{"compound": "parallel bilayer of boron phosphide on WS2 in AbA Ca stacking", "system": "sites labeled bottom to top, uppercase for anions and lowercase for cations, strained to the same lattice parameter", "method": "HSE06-D3(BJ) on r²SCAN+rVV10 geometries", "remark": "not checked against measurements; sensitive to the layer spacing, which this method didn't relax", "energy relative to AbA Bc stacking [meV per unit cell]": 52.92}
{"compound": "parallel bilayer of boron phosphide on MoS2 in AbA Ab stacking", "system": "sites labeled bottom to top, uppercase for anions and lowercase for cations, strained to the same lattice parameter", "method": "r²SCAN+rVV10", "remark": "not checked against measurements", "energy relative to AbA Bc stacking [meV per unit cell]": 44.29, "d_int (distance between the layers' facing atomic planes) [Å]": 3.682, "electrostatic potential step Δφ across the slab (vacuum above minus below) [mV]": 111.9}